First-principles data

GGA-PBEsol run on PbGe [P3m1], (11-20) slab, film 7.8 angstroms in thickness finished: mean nearest-neighbour distance = 2.781 Å, separation of the film's two opposite outermost atomic planes = 6.605 Å, minimum nearest-neighbour distance = 2.545 Å
GGA-PBEsol run on Pb5S2Se2Te [I4mm], (100) surface, 6.5 Å film finished: mean nearest-neighbour distance = 2.738 Å, separation of the film's two opposite outermost atomic planes = 4.603 Å, minimum nearest-neighbour distance = 2.512 Å
r2SCAN+D3(BJ) run on 10H-PbI2 [P3m1], 2D sheet, 3L finished: mean nearest-neighbour distance = 3.243 Å, geometric thickness (center to center of the outermost atoms) = 17.86 Å, average interlayer distance d = 7.054 Å
r²SCAN run on Lu4IrCuZn2 [R-3m], (10-10) surface, 6.9 Å film finished: mean nearest-neighbour distance = 2.806 Å, separation of the film's two opposite outermost atomic planes = 5.822 Å, minimum nearest-neighbour distance = 2.659 Å
GGA-PBE run on FeCoNi [Imm2], (100) slab, film 5.0 angstroms in thickness finished: mean nearest-neighbour distance = 2.401 Å, separation of the film's two opposite outermost atomic planes = 3.588 Å, minimum nearest-neighbour distance = 2.353 Å
GGA-PBE run on MoPAs [Cmc21], (010) surface, 17.3 Å film finished: mean nearest-neighbour distance = 2.385 Å, separation of the film's two opposite outermost atomic planes = 16.36 Å, minimum nearest-neighbour distance = 2.303 Å
LDA run on In2GaP2As [Imm2], (010) slab, film 12.2 angstroms in thickness finished: mean nearest-neighbour distance = 2.417 Å, separation of the film's two opposite outermost atomic planes = 10.42 Å, minimum nearest-neighbour distance = 2.341 Å
r2SCAN+D3(BJ) run on δ-GaSe [P63mc], sheet, 3 layers finished: mean nearest-neighbour distance = 2.444 Å, geometric thickness (center to center of the outermost atoms) = 20.84 Å, average interlayer distance d = 8.045 Å
PBE+D3(BJ) run on ordered Sb2S1.5Se0.5Te [Pm], 2D sheet, 1 layer thick finished: mean nearest-neighbour distance = 2.779 Å, geometric thickness (center to center of the outermost atoms) = 6.998 Å, length of lattice vector a = 4.023 Å, unit-cell parameter b = 6.946 Å
GGA-PBE run on La2WO6 [R-3], (11-20) slab, film 12.8 angstroms in thickness finished: mean nearest-neighbour distance = 2.013 Å, separation of the film's two opposite outermost atomic planes = 12.27 Å, minimum nearest-neighbour distance = 1.832 Å
LDA run on PdNiGeSi [Pmc21], (010) slab, film 11.8 angstroms in thickness finished: mean nearest-neighbour distance = 2.332 Å, separation of the film's two opposite outermost atomic planes = 10.46 Å, minimum nearest-neighbour distance = 2.300 Å
GGA-PBE run on K, (0001) film, about 8 Å thick, with Rb for the outermost K finished: mean nearest-neighbour distance = 4.675 Å, geometric thickness (center to center of the outermost atoms) = 4.306 Å
GGA-PBEsol run on ZrGeO4 [Cmmm], (010) slab, film 10.0 angstroms in thickness finished: mean nearest-neighbour distance = 1.944 Å, separation of the film's two opposite outermost atomic planes = 9.173 Å, minimum nearest-neighbour distance = 1.850 Å
GGA-PBEsol run on CoPtNi [I4mm], (110) surface, 9.3 Å film finished: mean nearest-neighbour distance = 2.429 Å, separation of the film's two opposite outermost atomic planes = 7.498 Å, minimum nearest-neighbour distance = 2.340 Å
GGA-PBEsol run on Cs3BrI2 [Cmmm], (100) surface, 9.4 Å film finished: mean nearest-neighbour distance = 3.762 Å, separation of the film's two opposite outermost atomic planes = 6.365 Å, minimum nearest-neighbour distance = 3.704 Å
GGA-PBEsol run on PbSO3 [P21/m], (010) slab, film 10.6 angstroms in thickness finished: mean nearest-neighbour distance = 1.725 Å, separation of the film's two opposite outermost atomic planes = 10.30 Å, minimum nearest-neighbour distance = 1.498 Å
GGA-PBEsol run on rocksalt ZrN [Fm-3m], (001) slab, film 20.5 angstroms in thickness finished: mean nearest-neighbour distance = 2.238 Å, separation of the film's two opposite outermost atomic planes = 18.27 Å, minimum nearest-neighbour distance = 2.133 Å
GGA-PBEsol run on WTiN2 [P-3m1], (10-10) surface, 7.3 Å film finished: mean nearest-neighbour distance = 2.071 Å, separation of the film's two opposite outermost atomic planes = 6.118 Å, minimum nearest-neighbour distance = 1.993 Å
GGA-PBEsol run on KVSe2 [C2/c], (001) slab, film 5.2 angstroms in thickness finished: mean nearest-neighbour distance = 2.531 Å, separation of the film's two opposite outermost atomic planes = 3.383 Å, minimum nearest-neighbour distance = 2.255 Å
PBE+D3(BJ) run on Hf2ZrS2Se4 [Cm], 2D sheet, 1 layer thick finished: mean nearest-neighbour distance = 2.601 Å, geometric thickness (center to center of the outermost atoms) = 3.259 Å, length of lattice vector a = 3.704 Å, unit-cell parameter b = 19.22 Å
r²SCAN run on ZrGeTe4 [Cmc21], (110) surface, 11.6 Å film finished: mean nearest-neighbour distance = 2.725 Å, separation of the film's two opposite outermost atomic planes = 11.39 Å, minimum nearest-neighbour distance = 2.546 Å
GGA-PBEsol run on Mg4ZnO5 [C2/m], (100) surface, 12.9 Å film finished: mean nearest-neighbour distance = 2.000 Å, separation of the film's two opposite outermost atomic planes = 11.94 Å, minimum nearest-neighbour distance = 1.868 Å
GGA-PBE run on TeO3 [R-3c], (11-20) surface, 10.1 Å film finished: mean nearest-neighbour distance = 1.915 Å, separation of the film's two opposite outermost atomic planes = 10.50 Å, minimum nearest-neighbour distance = 1.798 Å
GGA-PBE run on InSb, (110) film, about 9 Å thick, with As for the outermost Sb finished: mean nearest-neighbour distance = 2.740 Å, geometric thickness (center to center of the outermost atoms) = 7.108 Å, minimum distance d_min from a substitution site to any atom in the rest of the slab = 2.684 Å